{"formula": "Eu3HgSTe3", "sg": "#160", "xc": "MACE-MPA-0 (machine-learned potential)", "remark": "without LO-TO splitting", "highest phonon wavenumber at q = 0 (without LO–TO splitting) [1/cm]": 188}
{"formula": "F8IO2Sb", "sg": "#14", "xc": "PET-MAD-S 1.6+D3(BJ) (machine-learned potential)", "remark": "without LO-TO splitting", "highest phonon wavenumber at q = 0 (without LO–TO splitting) [1/cm]": 830}